Relaxed structures from a DFT study of Ge3N4 (P63/m); β-Si3N4-type structure, in shear on (01-10) along [0001]

They can include metastable forms, forms that only their symmetry keeps from distorting, and reference structures, such as a clean host or a free molecule. Many lattices were held, and may come from another functional.

The crystal (Ge3N4), relaxed in r2SCAN with its shear strain held at 1.4% and its other strains free:
{"group": "P-1", "cell": {"a": 3.086, "b": 8.058, "c": 8.058, "alpha": 60.02, "beta": 90.0, "gamma": 89.3}, "sites": [["Ge", "2i", 0.2445, 0.4064, 0.7641], ["Ge", "2i", 0.251, 0.8294, 0.4065], ["Ge", "2i", 0.2545, 0.7643, 0.8295], ["N", "2i", 0.2438, 0.3032, 0.027], ["N", "2i", 0.25, 0.6667, 0.6668], ["N", "2i", 0.253, 0.0271, 0.6695], ["N", "2i", 0.2532, 0.6695, 0.3035]]}

The crystal (Ge3N4), relaxed in r2SCAN with its shear strain held at 3.5% and its other strains free:
{"group": "P-1", "cell": {"a": 3.085, "b": 8.054, "c": 8.062, "alpha": 119.92, "beta": 90.0, "gamma": 91.74}, "sites": [["Ge", "2i", 0.2382, 0.5939, 0.7644], ["Ge", "2i", 0.2526, 0.1713, 0.4077], ["Ge", "2i", 0.2599, 0.2349, 0.8294], ["N", "2i", 0.2357, 0.6981, 0.0271], ["N", "2i", 0.2503, 0.3338, 0.6677], ["N", "2i", 0.2563, 0.3305, 0.3038], ["N", "2i", 0.2576, 0.9724, 0.6683]]}

The crystal (Ge3N4), relaxed in r2SCAN with its shear strain held at 7% and its other strains free:
{"group": "P-1", "cell": {"a": 3.081, "b": 8.059, "c": 8.066, "alpha": 119.81, "beta": 90.02, "gamma": 93.47}, "sites": [["Ge", "2i", 0.2248, 0.5935, 0.7644], ["Ge", "2i", 0.2555, 0.1722, 0.409], ["Ge", "2i", 0.2699, 0.2338, 0.8294], ["N", "2i", 0.2212, 0.6995, 0.0268], ["N", "2i", 0.2505, 0.3341, 0.6689], ["N", "2i", 0.2641, 0.3308, 0.3043], ["N", "2i", 0.2647, 0.9719, 0.6671]]}

The crystal (Ge3N4), relaxed in r2SCAN with its shear strain held at 10.5% and its other strains free:
{"group": "P-1", "cell": {"a": 3.074, "b": 8.071, "c": 8.073, "alpha": 60.29, "beta": 89.98, "gamma": 84.78}, "sites": [["Ge", "2i", 0.213, 0.4075, 0.7639], ["Ge", "2i", 0.257, 0.8271, 0.4102], ["Ge", "2i", 0.2817, 0.7667, 0.8298], ["N", "2i", 0.2053, 0.2996, 0.0259], ["N", "2i", 0.2523, 0.6657, 0.6702], ["N", "2i", 0.2701, 0.669, 0.305], ["N", "2i", 0.2734, 0.028, 0.6662]]}

The crystal (Ge3N4), relaxed in r2SCAN with its shear strain held at 14% and its other strains free:
{"group": "P-1", "cell": {"a": 3.064, "b": 8.083, "c": 8.087, "alpha": 60.38, "beta": 83.04, "gamma": 89.95}, "sites": [["Ge", "2i", 0.1991, 0.7635, 0.4086], ["Ge", "2i", 0.2587, 0.4115, 0.8263], ["Ge", "2i", 0.2937, 0.83, 0.7671], ["N", "2i", 0.189, 0.025, 0.2988], ["N", "2i", 0.2545, 0.6717, 0.6651], ["N", "2i", 0.278, 0.3052, 0.6694], ["N", "2i", 0.2822, 0.665, 0.0278]]}

The crystal (Ge3N4), relaxed in r2SCAN with its shear strain held at 17.5% and its other strains free:
{"group": "P-1", "cell": {"a": 3.053, "b": 8.098, "c": 8.11, "alpha": 60.41, "beta": 81.34, "gamma": 89.99}, "sites": [["Ge", "2i", 0.1847, 0.763, 0.4096], ["Ge", "2i", 0.262, 0.413, 0.8258], ["Ge", "2i", 0.3064, 0.8306, 0.7668], ["N", "2i", 0.1714, 0.0236, 0.299], ["N", "2i", 0.2603, 0.6736, 0.6638], ["N", "2i", 0.2862, 0.3048, 0.6708], ["N", "2i", 0.2901, 0.6636, 0.0269]]}

The crystal (Ge3N4), relaxed in r2SCAN with its shear strain held at 22.75% and its other strains free:
{"group": "P-1", "cell": {"a": 3.028, "b": 8.104, "c": 8.137, "alpha": 119.54, "beta": 90.3, "gamma": 100.08}, "sites": [["Ge", "2i", 0.0968, 0.765, 0.595], ["Ge", "2i", 0.104, 0.8243, 0.2384], ["Ge", "2i", 0.4434, 0.5875, 0.8253], ["N", "2i", 0.0077, 0.3219, 0.0221], ["N", "2i", 0.0342, 0.3455, 0.6666], ["N", "2i", 0.3174, 0.0264, 0.6849], ["N", "2i", 0.4368, 0.3009, 0.324]]}

The crystal (Ge3N4), relaxed in r2SCAN with its shear strain held at 21% and its other strains free:
{"group": "P-1", "cell": {"a": 3.038, "b": 8.121, "c": 8.149, "alpha": 119.75, "beta": 100.28, "gamma": 90.15}, "sites": [["Ge", "2i", 0.1658, 0.7625, 0.5892], ["Ge", "2i", 0.2686, 0.4144, 0.175], ["Ge", "2i", 0.3194, 0.8307, 0.234], ["N", "2i", 0.1523, 0.0226, 0.7002], ["N", "2i", 0.2786, 0.6763, 0.3398], ["N", "2i", 0.2951, 0.6613, 0.9739], ["N", "2i", 0.2982, 0.3032, 0.326]]}

The crystal (Ge3N4), relaxed in PBEsol with its shear strain held at 1.4% and its other strains free:
{"group": "P-1", "cell": {"a": 3.083, "b": 8.053, "c": 8.053, "alpha": 119.99, "beta": 90.69, "gamma": 90.0}, "sites": [["Ge", "2i", 0.245, 0.7629, 0.5934], ["Ge", "2i", 0.251, 0.4067, 0.1695], ["Ge", "2i", 0.254, 0.8305, 0.2371], ["N", "2i", 0.2442, 0.0258, 0.6956], ["N", "2i", 0.25, 0.6667, 0.3334], ["N", "2i", 0.2528, 0.3046, 0.3304], ["N", "2i", 0.253, 0.6696, 0.9741]]}

The crystal (Ge3N4), relaxed in PBEsol with its shear strain held at 3.5% and its other strains free:
{"group": "P-1", "cell": {"a": 3.081, "b": 8.054, "c": 8.054, "alpha": 60.03, "beta": 90.0, "gamma": 88.26}, "sites": [["Ge", "2i", 0.2374, 0.4067, 0.7628], ["Ge", "2i", 0.2525, 0.8303, 0.407], ["Ge", "2i", 0.2601, 0.7632, 0.8306], ["N", "2i", 0.2354, 0.304, 0.0257], ["N", "2i", 0.2501, 0.6665, 0.6671], ["N", "2i", 0.2569, 0.6696, 0.3047], ["N", "2i", 0.2576, 0.0259, 0.6692]]}

The crystal (Ge3N4), relaxed in PBEsol with its shear strain held at 7% and its other strains free:
{"group": "P-1", "cell": {"a": 3.077, "b": 8.057, "c": 8.058, "alpha": 60.14, "beta": 89.99, "gamma": 86.52}, "sites": [["Ge", "2i", 0.2247, 0.4069, 0.7627], ["Ge", "2i", 0.2549, 0.8296, 0.4084], ["Ge", "2i", 0.2709, 0.764, 0.8307], ["N", "2i", 0.2204, 0.3025, 0.0254], ["N", "2i", 0.2507, 0.666, 0.6683], ["N", "2i", 0.2639, 0.6696, 0.3052], ["N", "2i", 0.2654, 0.0262, 0.6679]]}

The crystal (Ge3N4), relaxed in PBEsol with its shear strain held at 10.5% and its other strains free:
{"group": "P-1", "cell": {"a": 3.07, "b": 8.062, "c": 8.067, "alpha": 60.27, "beta": 89.98, "gamma": 84.78}, "sites": [["Ge", "2i", 0.2114, 0.4074, 0.7626], ["Ge", "2i", 0.2574, 0.8286, 0.4104], ["Ge", "2i", 0.2823, 0.7649, 0.8309], ["N", "2i", 0.2046, 0.3006, 0.0247], ["N", "2i", 0.252, 0.6654, 0.6701], ["N", "2i", 0.2715, 0.6696, 0.3059], ["N", "2i", 0.2734, 0.0264, 0.666]]}

The crystal (Ge3N4), relaxed in PBEsol with its shear strain held at 14% and its other strains free:
{"group": "P-1", "cell": {"a": 3.061, "b": 8.076, "c": 8.081, "alpha": 119.65, "beta": 90.01, "gamma": 96.94}, "sites": [["Ge", "2i", 0.1972, 0.592, 0.7625], ["Ge", "2i", 0.2603, 0.1724, 0.4123], ["Ge", "2i", 0.2948, 0.2345, 0.8311], ["N", "2i", 0.1876, 0.7006, 0.0239], ["N", "2i", 0.2563, 0.3358, 0.6721], ["N", "2i", 0.2796, 0.3295, 0.3057], ["N", "2i", 0.2814, 0.9737, 0.6641]]}

The crystal (Ge3N4), relaxed in PBEsol with its shear strain held at 17.5% and its other strains free:
{"group": "P-1", "cell": {"a": 3.049, "b": 8.098, "c": 8.1, "alpha": 119.65, "beta": 90.09, "gamma": 98.62}, "sites": [["Ge", "2i", 0.1807, 0.5911, 0.7622], ["Ge", "2i", 0.2647, 0.1733, 0.4142], ["Ge", "2i", 0.3078, 0.2346, 0.8314], ["N", "2i", 0.1694, 0.7008, 0.023], ["N", "2i", 0.2653, 0.3378, 0.6745], ["N", "2i", 0.2883, 0.9742, 0.662], ["N", "2i", 0.2898, 0.3276, 0.305]]}

The crystal (Ge3N4), relaxed in PBEsol with its shear strain held at 21.88% and its other strains free:
{"group": "P-1", "cell": {"a": 3.007, "b": 7.958, "c": 8.124, "alpha": 61.76, "beta": 89.88, "gamma": 79.22}, "sites": [["Ge", "2i", 0.1374, 0.2347, 0.591], ["Ge", "2i", 0.1653, 0.1784, 0.2307], ["Ge", "2i", 0.4527, 0.5765, 0.1824], ["N", "2i", 0.0754, 0.362, 0.3237], ["N", "2i", 0.1018, 0.3134, 0.976], ["N", "2i", 0.2626, 0.9688, 0.6792], ["N", "2i", 0.3953, 0.6999, 0.3282]]}

The crystal (Ge3N4), relaxed in PBEsol with its shear strain held at 21.44% and its other strains free:
{"group": "P-1", "cell": {"a": 3.03, "b": 8.114, "c": 8.124, "alpha": 119.48, "beta": 90.38, "gamma": 100.71}, "sites": [["Ge", "2i", 0.0918, 0.7647, 0.5954], ["Ge", "2i", 0.1058, 0.8249, 0.2398], ["Ge", "2i", 0.4426, 0.5879, 0.8267], ["N", "2i", 0.0069, 0.3217, 0.0213], ["N", "2i", 0.0332, 0.3462, 0.6668], ["N", "2i", 0.3124, 0.0261, 0.6836], ["N", "2i", 0.442, 0.3, 0.3229]]}

The crystal (Ge3N4), relaxed in PBEsol with its shear strain held at 21% and its other strains free:
{"group": "P-1", "cell": {"a": 3.033, "b": 8.121, "c": 8.133, "alpha": 60.17, "beta": 79.47, "gamma": 89.68}, "sites": [["Ge", "2i", 0.1542, 0.8274, 0.4112], ["Ge", "2i", 0.276, 0.7594, 0.8254], ["Ge", "2i", 0.3238, 0.404, 0.7648], ["N", "2i", 0.1467, 0.6777, 0.2999], ["N", "2i", 0.2893, 0.3157, 0.0257], ["N", "2i", 0.2984, 0.6654, 0.6564], ["N", "2i", 0.308, 0.0213, 0.6767]]}

The crystal (Ge3N4), relaxed in PBEsol with its shear strain held at 19.25% and its other strains free:
{"group": "P-1", "cell": {"a": 3.042, "b": 8.109, "c": 8.115, "alpha": 119.75, "beta": 99.43, "gamma": 90.18}, "sites": [["Ge", "2i", 0.1701, 0.7619, 0.5903], ["Ge", "2i", 0.2686, 0.415, 0.1738], ["Ge", "2i", 0.3153, 0.8315, 0.2349], ["N", "2i", 0.1589, 0.0225, 0.7007], ["N", "2i", 0.2767, 0.6761, 0.3399], ["N", "2i", 0.2904, 0.6606, 0.9745], ["N", "2i", 0.2967, 0.3041, 0.3259]]}

The crystal (Ge3N4), relaxed in PBEsol with its shear strain held at 20.21% and its other strains free:
{"group": "P-1", "cell": {"a": 3.037, "b": 8.115, "c": 8.13, "alpha": 119.84, "beta": 99.86, "gamma": 90.24}, "sites": [["Ge", "2i", 0.1629, 0.7617, 0.5897], ["Ge", "2i", 0.2716, 0.4152, 0.1742], ["Ge", "2i", 0.3196, 0.8314, 0.235], ["N", "2i", 0.1528, 0.0223, 0.7004], ["N", "2i", 0.2855, 0.6771, 0.3415], ["N", "2i", 0.2907, 0.6597, 0.9745], ["N", "2i", 0.3017, 0.3032, 0.3248]]}

The crystal (Ge3N4), relaxed in RPBE with its shear strain held at 1.4% and its other strains free:
{"group": "P-1", "cell": {"a": 3.131, "b": 8.175, "c": 8.175, "alpha": 119.99, "beta": 90.69, "gamma": 90.0}, "sites": [["Ge", "2i", 0.2453, 0.7658, 0.5939], ["Ge", "2i", 0.2509, 0.4062, 0.1719], ["Ge", "2i", 0.2538, 0.8281, 0.2342], ["N", "2i", 0.2445, 0.0285, 0.6982], ["N", "2i", 0.25, 0.6667, 0.3333], ["N", "2i", 0.2525, 0.3019, 0.3304], ["N", "2i", 0.253, 0.6695, 0.9714]]}

The crystal (Ge3N4), relaxed in RPBE with its shear strain held at 3.5% and its other strains free:
{"group": "P-1", "cell": {"a": 3.129, "b": 8.176, "c": 8.177, "alpha": 119.96, "beta": 91.74, "gamma": 90.0}, "sites": [["Ge", "2i", 0.2379, 0.7658, 0.5938], ["Ge", "2i", 0.2521, 0.4065, 0.1721], ["Ge", "2i", 0.2599, 0.8282, 0.234], ["N", "2i", 0.2358, 0.0284, 0.6985], ["N", "2i", 0.25, 0.667, 0.3334], ["N", "2i", 0.2567, 0.302, 0.3305], ["N", "2i", 0.2575, 0.6693, 0.9714]]}

The crystal (Ge3N4), relaxed in RPBE with its shear strain held at 7% and its other strains free:
{"group": "P-1", "cell": {"a": 3.125, "b": 8.182, "c": 8.182, "alpha": 60.13, "beta": 86.52, "gamma": 89.99}, "sites": [["Ge", "2i", 0.2258, 0.7656, 0.4065], ["Ge", "2i", 0.2542, 0.4077, 0.8273], ["Ge", "2i", 0.2703, 0.8283, 0.7667], ["N", "2i", 0.2213, 0.028, 0.3002], ["N", "2i", 0.2506, 0.6681, 0.6662], ["N", "2i", 0.2634, 0.3025, 0.6695], ["N", "2i", 0.2652, 0.668, 0.0288]]}

The crystal (Ge3N4), relaxed in RPBE with its shear strain held at 10.5% and its other strains free:
{"group": "P-1", "cell": {"a": 3.118, "b": 8.189, "c": 8.192, "alpha": 60.23, "beta": 84.79, "gamma": 89.99}, "sites": [["Ge", "2i", 0.2128, 0.7654, 0.4069], ["Ge", "2i", 0.2565, 0.4093, 0.8265], ["Ge", "2i", 0.2814, 0.8285, 0.7674], ["N", "2i", 0.206, 0.0274, 0.2987], ["N", "2i", 0.2521, 0.6697, 0.6656], ["N", "2i", 0.2709, 0.3029, 0.6697], ["N", "2i", 0.273, 0.6665, 0.0289]]}

The crystal (Ge3N4), relaxed in RPBE with its shear strain held at 14% and its other strains free:
{"group": "P-1", "cell": {"a": 3.108, "b": 8.202, "c": 8.207, "alpha": 60.34, "beta": 83.06, "gamma": 89.99}, "sites": [["Ge", "2i", 0.1996, 0.7651, 0.4077], ["Ge", "2i", 0.2591, 0.4111, 0.8257], ["Ge", "2i", 0.293, 0.8289, 0.7678], ["N", "2i", 0.1901, 0.0264, 0.2977], ["N", "2i", 0.2555, 0.6715, 0.6648], ["N", "2i", 0.2784, 0.3031, 0.6704], ["N", "2i", 0.2807, 0.6649, 0.0286]]}

The crystal (Ge3N4), relaxed in RPBE with its shear strain held at 17.5% and its other strains free:
{"group": "P-1", "cell": {"a": 3.096, "b": 8.22, "c": 8.235, "alpha": 119.67, "beta": 98.62, "gamma": 90.06}, "sites": [["Ge", "2i", 0.1836, 0.7646, 0.5913], ["Ge", "2i", 0.2633, 0.4128, 0.175], ["Ge", "2i", 0.3058, 0.8293, 0.2323], ["N", "2i", 0.1723, 0.0253, 0.7026], ["N", "2i", 0.2661, 0.6738, 0.3373], ["N", "2i", 0.2874, 0.6629, 0.9719], ["N", "2i", 0.2882, 0.3024, 0.3277]]}

The crystal (Ge3N4), relaxed in RPBE with its shear strain held at 21.88% and its other strains free:
{"group": "P-1", "cell": {"a": 3.075, "b": 8.244, "c": 8.248, "alpha": 119.43, "beta": 90.32, "gamma": 100.51}, "sites": [["Ge", "2i", 0.0935, 0.767, 0.5959], ["Ge", "2i", 0.1044, 0.8233, 0.237], ["Ge", "2i", 0.4424, 0.588, 0.8246], ["N", "2i", 0.0062, 0.3214, 0.0236], ["N", "2i", 0.0294, 0.3457, 0.6667], ["N", "2i", 0.3136, 0.0284, 0.6867], ["N", "2i", 0.4413, 0.2982, 0.3232]]}

The crystal (Ge3N4), relaxed in RPBE with its shear strain held at 21.44% and its other strains free:
{"group": "P-1", "cell": {"a": 3.079, "b": 8.246, "c": 8.271, "alpha": 60.3, "beta": 79.29, "gamma": 89.74}, "sites": [["Ge", "2i", 0.1555, 0.8254, 0.4108], ["Ge", "2i", 0.2753, 0.7623, 0.8237], ["Ge", "2i", 0.3227, 0.4038, 0.767], ["N", "2i", 0.1483, 0.6773, 0.2981], ["N", "2i", 0.2891, 0.3126, 0.0279], ["N", "2i", 0.3001, 0.6654, 0.6568], ["N", "2i", 0.3075, 0.0237, 0.677]]}

The crystal (Ge3N4), relaxed in RPBE with its shear strain held at 21% and its other strains free:
{"group": "P-1", "cell": {"a": 3.081, "b": 8.242, "c": 8.274, "alpha": 60.21, "beta": 79.53, "gamma": 89.77}, "sites": [["Ge", "2i", 0.1603, 0.8257, 0.4104], ["Ge", "2i", 0.2729, 0.762, 0.824], ["Ge", "2i", 0.3205, 0.4036, 0.7671], ["N", "2i", 0.1515, 0.6774, 0.298], ["N", "2i", 0.2898, 0.3121, 0.0278], ["N", "2i", 0.293, 0.6649, 0.658], ["N", "2i", 0.3039, 0.0238, 0.6761]]}
